Calculated properties

Task: estimate the HSE result for Cs$_2$ZnClI$_3$ (space group Immm, #71).
Answer: formation energy -1.38 eV per atom

Task: estimate the r²SCAN result for Cd$_4$Sn$_2$STe$_5$ (space group P3m1, #156).
Answer: formation energy -0.39 eV per atom

Task: estimate the mBEEF result for Pt2Cu2Zn (space group R-3m) (remark: doubtful: it includes the strain energy of another functional's geometry).
Answer: formation energy -0.12 eV per atom

Q: What does GGA-PBEsol give for La$_3$YAu$_4$Pb$_4$ (space group C2/m, #12)?
A: The formation energy is -0.65 eV per atom.